Simulation summary

crystal	case	theory	remark	result
Al(N(CH3)2)Br2/Al-terminated D0₂₃-ZrAl3(110)	-	detailed balance with unit sticking on optB88-vdW//rev-vdW-DF2	the same calculation in rev-vdW-DF2 missed its lab check on binding energies	log10 k_des (s⁻¹) at 200 °C -10.3; log10 k_des (s⁻¹) at 300 °C -5.3; log10 k_des (s⁻¹) at 400 °C -1.9
AlH2(dmap) adsorbed on Al-terminated NiAl(100)	dmap: 1-dimethylamino-2-propoxide	detailed balance with unit sticking on RPBE//rev-vdW-DF2	the same calculation in rev-vdW-DF2 missed its lab check on binding energies	log10 k_des (s⁻¹) at 200 °C -1.6; log10 k_des (s⁻¹) at 300 °C 2.0; log10 k_des (s⁻¹) at 400 °C 4.4
CH3OH adsorbed on Mo/Si-terminated tetragonal MoSi2(110)	-	detailed balance with unit sticking on rev-vdW-DF2	this method missed its lab check on binding energies	log10 k_des (s⁻¹) at 200 °C 7.6; log10 k_des (s⁻¹) at 300 °C 9.0; log10 k_des (s⁻¹) at 400 °C 10.0
Al(CH3CH(CH2)CH3)Cl2 adsorbed on Al/Cu-terminated η2-CuAl(001) (axes b < c < a)	-	detailed balance with unit sticking on r2SCAN+rVV10//rev-vdW-DF2	the same calculation in rev-vdW-DF2 missed its lab check on binding energies	log10 k_des (s⁻¹) at 200 °C -6.8; log10 k_des (s⁻¹) at 300 °C -2.5; log10 k_des (s⁻¹) at 400 °C 0.5
I(ads) on Pt(111)	-	detailed balance with unit sticking on rev-vdW-DF2	this method missed its lab check on binding energies	log10 k_des (s⁻¹) at 200 °C -17.1; log10 k_des (s⁻¹) at 300 °C -11.6; log10 k_des (s⁻¹) at 400 °C -7.8
H2 on Al/Ru-terminated RuAl(110)	-	detailed balance with unit sticking on r2SCAN+rVV10//rev-vdW-DF2	the same calculation in rev-vdW-DF2 missed its lab check on binding energies; the slab's lower magnetic state isn't used	log10 k_des (s⁻¹) at 200 °C 4.7; log10 k_des (s⁻¹) at 300 °C 6.4; log10 k_des (s⁻¹) at 400 °C 7.5
Al(N(CH3)2)2Cl on the Al termination of Ni2Al3(10-11)	-	detailed balance with unit sticking on optB88-vdW//rev-vdW-DF2	the same calculation in rev-vdW-DF2 missed its lab check on binding energies	log10 k_des (s⁻¹) at 200 °C -16.2; log10 k_des (s⁻¹) at 300 °C -9.9; log10 k_des (s⁻¹) at 400 °C -5.5
Al(iPr-amd)(CH3)2 adsorbed on Cu(111)	iPr-amd: N,N'-diisopropylacetamidinate	detailed balance with unit sticking on r2SCAN+rVV10//rev-vdW-DF2	the same calculation in rev-vdW-DF2 missed its lab check on binding energies	log10 k_des (s⁻¹) at 300 °C 7.7
SiI3N(C(CH3)(NCH(CH3)2))(CH(CH3)2) adsorbed on Ni/Si-terminated NiSi(010) (axes b < a < c)	-	detailed balance with unit sticking on optB88-vdW//rev-vdW-DF2	the same calculation in rev-vdW-DF2 missed its lab check on binding energies; the surface itself rearranges; a lower, chelated state may have been missed	log10 k_des (s⁻¹) at 200 °C 8.0; log10 k_des (s⁻¹) at 300 °C 9.8; log10 k_des (s⁻¹) at 400 °C 11.0
AlH2(dmap) adsorbed on Ni(111)	dmap: 1-dimethylamino-2-propoxide	detailed balance with unit sticking on RPBE//rev-vdW-DF2	the same calculation in rev-vdW-DF2 missed its lab check on binding energies; some starts fell apart, so it may be short-lived	log10 k_des (s⁻¹) at 200 °C 10.6; log10 k_des (s⁻¹) at 300 °C 11.8; log10 k_des (s⁻¹) at 400 °C 12.7